[PBEsol] ordered PbSe₀.₇₅S₀.₂₅ in Pm3̄m, cubic: highest Gamma-point phonon wavenumber of the calculated cell = 95.29 cm^-1, excess enthalpy over a mechanical mixture of Fm3̄m PbS and Fm3̄m PbSe = 9.377 meV/atom